Computed values

1. gas-phase reaction ZnHMe → ZnH + Me: CCSD(T)//PBE0-D3(BJ) (remark: the same calculation in ωB97M-V missed its lab check) BDE_298 322.1 kJ/mol
2. gas-phase reaction AgCl(PMe3) → AgCl + PMe3: CCSD(T)//PBE0-D3(BJ) (remark: not checked against measurements) BDE_298 183.9 kJ/mol
3. gas-phase reaction Zr(NMe2)(OiPr)3 → Zr(NMe2)(OiPr)2 + OiPr: CCSD(T)//PBE0-D3(BJ) (remark: not checked against measurements) BDE_298 484.7 kJ/mol
4. gas-phase reaction TiEt(NMe2)3 → Ti(NMe2)3 + Et: r²SCAN-D4//PBE0-D3(BJ) BDE_298 241.6 kJ/mol
5. gas-phase reaction YBr2 → YBr + Br: PBE0-D3(BJ) (remark: not checked against measurements) BDE_298 431.7 kJ/mol, entropy of reaction, ΔS_rxn (T = 298 K, P = 1 bar) 100 J/(mol K)
6. gas-phase reaction MoCl4(NMe2) → MoCl3(NMe2) + Cl: PBE0-D3(BJ) BDE_298 227.9 kJ/mol, entropy of reaction, ΔS_rxn (T = 298 K, P = 1 bar) 133 J/(mol K)
7. gas-phase reaction NbO(OH)3 → NbO(OH)2 + OH: CCSD(T)//PBE0-D3(BJ) (remark: not checked against measurements) BDE_298 496.0 kJ/mol
8. the gas-phase reaction BMe3(NH2Me) → BMe3 + MeNH2: PBE0-D3(BJ) (remark: this method missed its lab check) BDE_298 77.6 kJ/mol, entropy of reaction, ΔS_rxn (T = 298 K, P = 1 bar) 187 J/(mol K)
9. the gas-phase reaction SiH3(NH2) → SiH3 + NH2: ωB97M-V//PBE0-D3(BJ) (remark: not checked against measurements) BDE_298 433.3 kJ/mol, free energy change ΔG for the reaction at 298 K, 1 bar 389 kJ/mol, free energy change ΔG for the reaction at 500 K, 1 bar 359 kJ/mol, free energy change ΔG for the reaction at 700 K, 1 bar 330 kJ/mol
10. gas-phase reaction Ta(tBu)Cl4 → TaCl4 + tBu: PBE0-D3(BJ) BDE_298 165.7 kJ/mol, entropy of reaction, ΔS_rxn (T = 298 K, P = 1 bar) 194 J/(mol K)
11. gas-phase reaction AlCl2(SH) → AlCl2 + SH: ωB97M-V//PBE0-D3(BJ) (remark: not checked against measurements) BDE_298 395.9 kJ/mol, free energy change ΔG for the reaction at 298 K, 1 bar 352 kJ/mol, free energy change ΔG for the reaction at 500 K, 1 bar 322 kJ/mol, free energy change ΔG for the reaction at 700 K, 1 bar 293 kJ/mol
12. the gas-phase reaction LaCp2Me → LaCp2 + Me: ωB97M(2)//PBE0-D3(BJ) (remark: not checked against measurements) BDE_298 262.4 kJ/mol
13. the gas-phase reaction Ru(mmp)3 → Ru(mmp)2 + mmp, mmp: 1-methoxy-2-methyl-2-propoxo: ωB97M-V//PBE0-D3(BJ) (remark: not checked against measurements) BDE_298 300.5 kJ/mol, free energy change ΔG for the reaction at 298 K, 1 bar 230 kJ/mol, free energy change ΔG for the reaction at 500 K, 1 bar 182 kJ/mol, free energy change ΔG for the reaction at 700 K, 1 bar 135 kJ/mol
14. gas-phase reaction Pt(hfac)2 → Pt(hfac) + hfac, hfac: hexafluoroacetylacetonato: PBE0-D3(BJ) (remark: not checked against measurements) BDE_298 473.7 kJ/mol, entropy of reaction, ΔS_rxn (T = 298 K, P = 1 bar) 256 J/(mol K)
15. the gas-phase reaction Zr(NMe2)3(OtBu) → Zr(NMe2)2(OtBu) + NMe2: ωB97M(2)//PBE0-D3(BJ) (remark: not checked against measurements) BDE_298 369.5 kJ/mol
16. gas-phase reaction Sn(CH2SiMe3)Cl3 → SnCl3 + CH2SiMe3: r²SCAN-D4//PBE0-D3(BJ) BDE_298 264.0 kJ/mol